Computed values

We ran r²SCAN on monoclinic Mo₅C₂ in C2/c, No. 15 and found that its volume is 12.9 Å³/atom. When orthorhombic Ti₆MnFe₅ in Cmmm, No. 65 is calculated with r²SCAN, the unscreened plasma energy of free electrons is 4.26 eV, the least unscreened plasma energy over polarisations is 4.11 eV, the lowest plasmon is 10.34 eV, the sunlight absorbed by an opaque piece is 44 %, the daylight through a 10 nm film is 10 % and the width of hyperbolic range is 0.00 eV. When rhombohedral NaTlAg₂Cl₆ in R3, No. 146 is calculated with r2SCAN+rVV10 shifted to the HSE06 gap, the calculated onset above band gap is 0.35 eV, the onset of direct absorption at 10 per μm is 3.03 eV, the direct absorption at 589 nm is 0.13 per μm and the efficiency of an ideal solar cell 0.5 μm thick by direct absorption is 14.1 %. We ran r²SCAN on tetragonal ZrCo₄Si₂ in P4₂/mnm, No. 136 and found that its states at the Fermi level per eV per atom of its element (Zr 4d) is 0.73, its states at the Fermi level per eV per atom of its element (Co 3d) is 0.87 and its states at the Fermi level per eV per atom of its element (Si 3p) is 0.22. We ran r2SCAN+rVV10 on trigonal KErMgCl₆ in P3̄1c, No. 163 and found that its volume is 28.1 Å³/atom. We ran r2SCAN+rVV10 on Pb2USe4 in Pbam and found that its nearest neighbours (U–Se) is 2.81 Å and its nearest neighbours (Pb–Se) is 2.92 Å. When Ca8Pt2Ag in Cm is calculated with r²SCAN, the volume is 30.8 Å³/atom. We ran r2SCAN+rVV10 on Ca3Bi2O in Cmcm and found that its volume is 26.3 Å³/atom.